Computed values

Formula	Case	Functional	Remark	Minimum principal component of the elastic dipole tensor, charge state +2, Fermi level at the valence band maximum (positive for expansion) [eV]	Intermediate principal double-force moment of the defect (elastic dipole, positive = expansive), charge +2, Fermi level at the top of the valence band [eV]	P1 in the +2 charge state for EF = Ev (elastic dipole principal values ordered P1 ≥ P2 ≥ P3, positive for dilatation of the crystal) [eV]
β-Ga2O3	Cr-for-Ga substitution, lowest-energy configuration for each charge state	DD-r2SCAN	the supercell may bias an open shell's anisotropy; not checked against measurements	0.4	0.8	3.2